DFT results

monoclinic ZrO$_{2}$ [P2$_{1}$/c], Zr-site Ag, charge +2, spin 1/2, about C1 symmetry, nucleus: O with 4 Zr at 2.16 to 2.28 Å, 2.54 Å from the atom with the most spin; DFT-HSE06 (remark: a lower, rearranged state exists); net p spin on the atom (in its PAW sphere): 0.024 electrons
α-Al$_{2}$O$_{3}$ [R$\bar{3}$c], Al-site Ir, charge -1, spin 1/2, about C1 symmetry, nucleus: O with 4 Al at 1.85 to 2.01 Å, 4.75 Å from the atom with the most spin; DFT-HSE06; net p spin on the atom (in its PAW sphere): 0.004 electrons
m-HfO$_{2}$, complex formed by Hf-site Y and Hf-site Ta, charge +1, spin 1/2, about C1 symmetry, nucleus: O with 3 Hf at 2.06 to 2.17 Å, 2.6 Å from the atom with the most spin; DFT-HSE06; net p spin on the atom (in its PAW sphere): 0.089 electrons